Crystal; Space group; Case; Method; Result
B2 IrAl; -; at a pressure of 4 GPa; GGA-PBEsol; "DOS near EF (about ±0.2 eV) 0.293 states/eV per atom; average Fermi velocity 4.320 10⁵ m/s"
PdNi2InSb; P3m1; +1% (0001) biaxial strain; LAK; DOS near EF (about ±0.2 eV) 0.510 states/eV per atom
Zr2VCr2N5; R3m; -; GGA-PBEsol; "DOS near EF (about ±0.2 eV) 0.366 states/eV per atom; spin polarization near EF -26.52 %; largest atomic spin magnetic moment 2.252 Bohr magnetons"
PdCu2Al3; P4/mmm; -1.6% biaxial strain in the (001) plane; HSE12; DOS near EF (about ±0.2 eV) 0.144 states/eV per atom